Relaxed structures from a DFT study of Al on Si's site next to a vacancy of O in HfSiO4 (I41/amd)

They can include metastable forms, forms that only their symmetry keeps from distorting, and reference structures, such as a clean host or a free molecule. Many lattices were held, and may come from another functional. Learned potentials proposed many of the starting structures, and made any amorphous part.

A supercell with the defect (1 Al, 16 Hf, 63 O and 15 Si atoms, charge +1), relaxed in r2SCAN:
95
Lattice="-6.5812 -6.5812 -5.9708 -6.5812 6.5812 5.9708 -6.5812 6.5812 -5.9708" pbc="T T T"
O -13.201 0.438 -10.774
Si -13.186 1.66 -9.705
O -11.967 1.636 -8.621
O -14.421 1.705 -8.639
Hf -9.873 1.632 -8.214
O -16.454 3.665 -7.965
O -9.872 -2.803 -7.851
O -9.872 3.795 -7.831
O -9.873 -0.405 -7.75
O -13.146 3.731 -7.144
Si -16.454 4.841 -6.792
Si -9.872 -1.653 -6.714
Hf -13.157 1.664 -6.716
Si -9.872 4.883 -6.652
O -11.08 1.697 -6.312
O -8.665 1.697 -6.312
O -17.661 4.859 -5.701
O -15.246 4.859 -5.701
O -11.062 -1.701 -5.599
O -8.682 -1.698 -5.599
O -11.085 4.899 -5.576
O -8.66 4.899 -5.576
Hf -6.584 -1.642 -5.224
Si -9.873 1.704 -5.234
Hf -13.177 4.946 -5.226
Hf -6.568 4.945 -5.226
O -6.549 -3.696 -4.792
O -13.123 0.436 -4.822
O -6.621 0.435 -4.822
O -13.154 2.866 -4.827
O -6.591 2.866 -4.827
O -13.126 7.02 -4.804
O -9.874 0.47 -4.162
O -9.873 2.868 -4.119
O -16.454 6.985 -4.143
O -9.873 7.017 -4.013
Hf -9.873 -1.483 -3.752
Hf -16.454 4.928 -3.776
Si -13.146 1.653 -3.745
Si -6.6 1.653 -3.745
Hf -9.873 4.912 -3.657
Si -13.141 8.241 -3.734
O -7.794 -1.633 -3.321
O -5.342 -1.591 -3.296
O -11.954 4.943 -3.292
O -7.792 4.943 -3.293
O -14.388 4.955 -3.339
O -5.358 4.954 -3.339
O -7.81 1.65 -2.662
O -14.377 1.658 -2.698
O -11.937 1.65 -2.662
O -5.369 1.659 -2.698
O -14.361 8.217 -2.651
O -11.907 8.286 -2.667
Si -6.573 -1.625 -2.237
Hf -9.873 1.638 -2.205
Hf -3.292 1.755 -2.249
Si -13.182 4.955 -2.241
Si -6.564 4.955 -2.241
Hf -9.873 8.082 -2.15
O -9.872 -0.467 -1.846
O -9.873 3.682 -1.801
O -9.872 6.084 -1.748
O -3.29 -0.232 -1.372
O -13.174 3.749 -1.159
O -6.573 3.749 -1.159
O -13.182 6.167 -1.159
O -6.563 6.167 -1.159
O -13.181 10.312 -1.174
O -6.577 -0.423 -1.149
Hf -13.193 1.671 -0.764
Hf -6.552 1.671 -0.764
Si -9.873 4.86 -0.705
Hf -13.17 8.245 -0.746
O -4.565 1.779 -0.38
O -2.018 1.779 -0.38
O -11.086 1.619 -0.328
O -8.659 1.62 -0.328
O -11.083 8.159 -0.301
O -8.663 8.16 -0.301
Al -3.291 0.867 0.309
O -11.087 4.886 0.358
O -8.659 4.885 0.358
Si -9.872 1.609 0.741
Hf -6.58 4.94 0.747
Si -9.873 8.164 0.789
O -6.615 2.886 1.179
O -9.873 2.824 1.828
O -9.873 9.424 1.806
O -9.873 6.97 1.901
Hf -9.873 4.877 2.196
O -5.37 4.95 2.649
O -7.822 4.991 2.674
Si -6.591 4.957 3.733
O -6.587 6.158 4.822

A supercell with the defect (1 Al, 16 Hf, 63 O and 15 Si atoms, charge +1), relaxed in HSE06:
95
Lattice="-6.5812 -6.5812 -5.9708 -6.5812 6.5812 5.9708 -6.5812 6.5812 -5.9708" pbc="T T T"
O -13.201 0.44 -10.776
Si -13.188 1.658 -9.704
O -11.97 1.636 -8.62
O -14.419 1.698 -8.634
Hf -9.873 1.63 -8.215
O -16.453 3.672 -7.965
O -9.873 -2.801 -7.849
O -9.873 -0.408 -7.754
O -9.872 3.8 -7.832
O -13.148 3.733 -7.142
Si -16.454 4.844 -6.791
Si -9.873 -1.65 -6.713
Hf -13.156 1.662 -6.716
Si -9.873 4.886 -6.652
O -11.077 1.696 -6.315
O -8.668 1.696 -6.315
O -17.659 4.864 -5.698
O -15.249 4.863 -5.698
O -11.06 -1.693 -5.596
O -8.686 -1.693 -5.596
O -11.083 4.905 -5.574
O -8.663 4.905 -5.574
Hf -6.587 -1.644 -5.224
Si -9.873 1.707 -5.235
Hf -13.178 4.945 -5.226
Hf -6.568 4.945 -5.226
O -6.56 -3.699 -4.793
O -13.125 0.437 -4.825
O -6.621 0.437 -4.825
O -13.153 2.862 -4.83
O -6.593 2.863 -4.83
O -13.126 7.021 -4.805
O -9.872 0.477 -4.16
O -9.873 2.869 -4.12
O -16.454 6.989 -4.141
O -9.873 7.017 -4.012
Hf -16.454 4.929 -3.775
Hf -9.873 -1.47 -3.748
Si -13.145 1.652 -3.746
Si -6.601 1.652 -3.746
Hf -9.873 4.914 -3.657
Si -13.138 8.239 -3.733
O -7.792 -1.63 -3.323
O -5.346 -1.595 -3.3
O -11.956 4.941 -3.293
O -7.789 4.942 -3.293
O -14.385 4.953 -3.34
O -5.36 4.954 -3.341
O -11.938 1.648 -2.661
O -7.807 1.648 -2.66
O -14.373 1.658 -2.698
O -5.373 1.658 -2.698
O -11.908 8.28 -2.663
O -14.357 8.217 -2.649
Si -6.574 -1.626 -2.237
Hf -9.873 1.644 -2.202
Hf -3.292 1.755 -2.247
Si -13.182 4.954 -2.241
Si -6.564 4.954 -2.241
Hf -9.873 8.08 -2.144
O -9.873 -0.465 -1.847
O -9.873 3.687 -1.804
O -9.873 6.084 -1.749
O -3.291 -0.234 -1.374
O -13.175 3.75 -1.156
O -6.57 3.75 -1.156
O -13.182 6.163 -1.156
O -6.564 6.163 -1.156
O -13.179 10.314 -1.171
O -6.577 -0.427 -1.148
Hf -13.197 1.669 -0.765
Hf -6.548 1.668 -0.765
Si -9.873 4.861 -0.704
Hf -13.171 8.244 -0.746
O -4.563 1.768 -0.389
O -2.019 1.768 -0.389
O -11.084 1.625 -0.329
O -8.662 1.625 -0.329
O -11.079 8.163 -0.302
O -8.667 8.163 -0.302
Al -3.291 0.861 0.308
O -11.084 4.884 0.36
O -8.662 4.884 0.36
Si -9.873 1.611 0.741
Hf -6.578 4.937 0.747
Si -9.873 8.166 0.791
O -6.604 2.881 1.178
O -9.873 2.822 1.832
O -9.873 9.423 1.811
O -9.873 6.972 1.901
Hf -9.873 4.875 2.193
O -5.372 4.95 2.649
O -7.818 4.985 2.671
Si -6.59 4.955 3.733
O -6.588 6.154 4.823

A supercell with the defect (1 Al, 16 Hf, 63 O and 15 Si atoms, charge +1), relaxed in PBEsol:
95
Lattice="-6.5812 -6.5812 -5.9708 -6.5812 6.5812 5.9708 -6.5812 6.5812 -5.9708" pbc="T T T"
O -13.186 0.443 -10.779
Si -13.189 1.668 -9.702
O -11.965 1.642 -8.614
O -14.415 1.725 -8.614
Hf -9.873 1.614 -8.22
O -16.454 3.697 -7.973
O -9.873 -2.847 -7.831
O -9.874 -0.433 -7.779
O -9.873 3.699 -7.772
O -13.124 3.747 -7.12
Si -16.454 4.869 -6.786
Si -9.873 -1.669 -6.715
Hf -13.15 1.67 -6.719
Si -9.874 4.909 -6.715
O -11.085 1.664 -6.32
O -8.66 1.663 -6.32
O -17.664 4.872 -5.684
O -15.245 4.872 -5.684
O -11.065 -1.688 -5.589
O -8.682 -1.688 -5.59
O -11.064 5.134 -5.608
O -8.684 5.14 -5.608
Hf -6.58 -1.635 -5.22
Si -9.873 1.723 -5.24
Hf -13.186 4.966 -5.233
Hf -6.561 4.967 -5.233
O -6.593 -3.697 -4.817
O -13.124 0.445 -4.829
O -6.621 0.445 -4.828
O -13.118 2.889 -4.84
O -6.628 2.889 -4.84
O -13.14 7.024 -4.808
O -9.872 2.941 -4.17
O -9.873 0.511 -4.13
O -16.455 6.993 -4.141
O -9.874 7.069 -3.912
Hf -9.873 -1.453 -3.755
Hf -16.454 4.93 -3.758
Si -13.134 1.671 -3.749
Si -6.611 1.672 -3.749
Si -13.137 8.249 -3.732
Hf -9.874 4.961 -3.627
O -7.814 -1.636 -3.33
O -5.369 -1.613 -3.313
O -11.95 4.948 -3.312
O -7.797 4.948 -3.312
O -14.387 4.959 -3.348
O -5.36 4.959 -3.348
O -14.368 1.678 -2.697
O -11.924 1.674 -2.653
O -7.821 1.675 -2.653
O -5.377 1.68 -2.697
O -14.362 8.224 -2.644
O -11.912 8.307 -2.643
Hf -3.292 1.692 -2.256
Si -6.592 -1.62 -2.238
Hf -9.872 1.666 -2.193
Si -13.179 4.958 -2.242
Si -6.567 4.958 -2.242
Hf -9.873 8.126 -2.115
O -9.873 -0.432 -1.841
O -3.293 -0.412 -1.781
O -9.873 3.711 -1.809
O -9.874 6.112 -1.718
O -6.629 -0.408 -1.154
O -13.185 3.749 -1.15
O -13.168 6.173 -1.15
O -6.578 6.173 -1.151
O -6.56 3.749 -1.15
O -13.205 10.328 -1.148
Hf -13.189 1.671 -0.769
Hf -6.555 1.671 -0.768
Si -9.873 4.874 -0.674
Hf -13.177 8.251 -0.748
O -4.546 1.602 -0.425
O -2.036 1.605 -0.426
O -11.088 1.653 -0.329
O -8.657 1.653 -0.329
O -11.093 8.217 -0.305
O -8.653 8.217 -0.306
Al -3.289 0.771 0.391
O -11.093 4.889 0.389
O -8.653 4.889 0.389
Si -9.873 1.642 0.755
Hf -6.585 4.946 0.751
Si -9.873 8.209 0.782
O -6.57 2.884 1.154
O -9.873 9.447 1.829
O -9.873 2.847 1.864
O -9.873 6.99 1.853
Hf -9.873 4.925 2.263
O -5.351 4.945 2.641
O -7.796 4.968 2.657
Si -6.573 4.961 3.733
O -6.537 6.173 4.817

A supercell with the defect (1 Al, 16 Hf, 63 O and 15 Si atoms, charge +1), relaxed in RPBE:
95
Lattice="-6.5812 -6.5812 -5.9708 -6.5812 6.5812 5.9708 -6.5812 6.5812 -5.9708" pbc="T T T"
O -13.206 0.435 -10.772
Si -13.185 1.664 -9.705
O -11.96 1.632 -8.622
O -14.427 1.726 -8.643
Hf -9.873 1.63 -8.214
O -16.453 3.66 -7.976
O -9.872 -2.809 -7.856
O -9.873 3.775 -7.826
O -9.873 -0.403 -7.745
O -13.135 3.729 -7.142
Si -16.454 4.838 -6.797
Si -9.873 -1.659 -6.714
Hf -13.157 1.667 -6.717
Si -9.873 4.883 -6.662
O -11.086 1.695 -6.31
O -8.659 1.695 -6.31
O -17.667 4.855 -5.705
O -15.242 4.854 -5.704
O -11.068 -1.721 -5.599
O -8.677 -1.721 -5.599
O -11.088 4.93 -5.581
O -8.658 4.93 -5.581
Hf -6.583 -1.639 -5.224
Si -9.873 1.701 -5.232
Hf -13.181 4.95 -5.226
Hf -6.565 4.95 -5.226
O -6.538 -3.688 -4.794
O -13.121 0.432 -4.82
O -6.625 0.432 -4.82
O -13.155 2.875 -4.823
O -6.59 2.876 -4.822
O -13.12 7.016 -4.801
O -9.872 0.458 -4.164
O -9.873 2.877 -4.124
O -16.455 6.982 -4.143
O -9.873 7.028 -4.001
Hf -9.873 -1.504 -3.758
Hf -16.454 4.929 -3.777
Si -13.146 1.655 -3.743
Si -6.599 1.655 -3.742
Hf -9.873 4.921 -3.653
Si -13.141 8.245 -3.734
O -7.801 -1.646 -3.322
O -5.337 -1.578 -3.292
O -11.949 4.945 -3.294
O -7.797 4.946 -3.294
O -14.394 4.961 -3.339
O -5.352 4.961 -3.339
O -14.383 1.654 -2.694
O -11.93 1.652 -2.662
O -7.815 1.652 -2.661
O -5.362 1.654 -2.694
O -14.366 8.213 -2.651
O -11.9 8.307 -2.671
Si -6.576 -1.622 -2.237
Hf -9.872 1.633 -2.205
Hf -3.291 1.751 -2.248
Si -13.182 4.958 -2.242
Si -6.563 4.958 -2.242
Hf -9.873 8.091 -2.155
O -9.873 -0.464 -1.848
O -9.872 3.678 -1.8
O -9.873 6.093 -1.743
O -3.292 -0.244 -1.425
O -13.173 3.745 -1.161
O -6.572 3.745 -1.162
O -13.181 6.175 -1.159
O -6.564 6.175 -1.159
O -13.192 10.31 -1.17
O -6.589 -0.414 -1.15
Hf -13.196 1.672 -0.761
Hf -6.549 1.672 -0.761
Si -9.873 4.86 -0.701
Hf -13.17 8.248 -0.746
O -4.562 1.785 -0.36
O -2.021 1.785 -0.36
O -11.094 1.619 -0.326
O -8.652 1.618 -0.326
O -11.09 8.167 -0.302
O -8.656 8.167 -0.303
Al -3.291 0.843 0.311
O -11.093 4.889 0.361
O -8.653 4.889 0.361
Si -9.873 1.614 0.742
Hf -6.581 4.942 0.747
Si -9.873 8.168 0.786
O -6.625 2.893 1.177
O -9.873 2.835 1.829
O -9.873 9.433 1.803
O -9.873 6.969 1.896
Hf -9.873 4.888 2.207
O -5.363 4.934 2.65
O -7.827 5.002 2.679
Si -6.588 4.958 3.734
O -6.576 6.167 4.821
